DFT results

HSE run on Li2CdO2 (space group P-3m1) finished: calculated VBM–CBM gap = 3.6 eV
r²SCAN run on YAl3N4 (space group P-43m) finished: calculated VBM–CBM gap = 2.9 eV